Simulation summary

Within DD-r²SCAN, vanadium (V, which isn't a vacancy) on Hf's site in HfSiO4 [I41/amd] (net spin 0 μB at charge +1 and 1 μB at charge 0) (remark: such values missed their lab check) is found to have a relaxation energy in charge state +1, from the equilibrium geometry of charge state 0 of 0.86 eV, a Huang–Rhys factor S for relaxation in charge state +1 from the geometry of charge state 0 of 18, an effective phonon energy at charge +1, +1/0 configuration coordinate of 39 meV, a relaxation energy in charge state 0, from the equilibrium geometry of charge state +1 of 0.93 eV, a Huang–Rhys factor S for relaxation in charge state 0 from the geometry of charge state +1 of 19 and an effective phonon energy at charge 0, +1/0 configuration coordinate of 40 meV. Within HSE06, the point defect Mo_{Ti} in tetragonal strontium titanium oxide [I4/mcm] (overall spin moment 2 μB when the defect charge is 0, 3 μB when it is -1) (remark: depends on the cell's size; may include a distortion of the host itself; such values missed their lab check) is found to have a relaxation energy in charge state 0, from the equilibrium geometry of charge state -1 of 0.78 eV, a Huang–Rhys factor S for relaxation in charge state 0 from the geometry of charge state -1 of 15, an effective phonon energy at charge 0, 0/-1 configuration coordinate of 41 meV, a relaxation energy in charge state -1, from the equilibrium geometry of charge state 0 of 0.73 eV, a Huang–Rhys factor S for relaxation in charge state -1 from the geometry of charge state 0 of 14 and an effective phonon energy at charge -1, 0/-1 configuration coordinate of 40 meV. The point defect Ti_{Hf} in hafnium zirconate [Pc] (overall spin moment 1 μB when the defect charge is +1, 0 μB when it is 0) was studied in HISS (remark: the same atoms are lower as another defect; such values missed their lab check), where its relaxation energy in charge state +1, from the equilibrium geometry of charge state 0 equals 1.36 eV, its Huang–Rhys factor S for relaxation in charge state +1 from the geometry of charge state 0 equals 39, its effective phonon energy at charge +1, +1/0 configuration coordinate equals 30 meV, its relaxation energy in charge state 0, from the equilibrium geometry of charge state +1 equals 1.48 eV, its Huang–Rhys factor S for relaxation in charge state 0 from the geometry of charge state +1 equals 41 and its effective phonon energy at charge 0, +1/0 configuration coordinate equals 32 meV. A N_{Si}-O_{i} pair in diamond cubic elemental silicon (overall spin moment 0 μB when the defect charge is +1, 1 μB when it is 0) was studied in r2SCAN (remark: such values missed their lab check), where its relaxation energy in charge state +1, from the equilibrium geometry of charge state 0 equals 0.17 eV, its Huang–Rhys factor S for relaxation in charge state +1 from the geometry of charge state 0 equals 6.4, its effective phonon energy at charge +1, +1/0 configuration coordinate equals 26 meV, its relaxation energy in charge state 0, from the equilibrium geometry of charge state +1 equals 0.52 eV, its Huang–Rhys factor S for relaxation in charge state 0 from the geometry of charge state +1 equals 25 and its effective phonon energy at charge 0, +1/0 configuration coordinate equals 21 meV.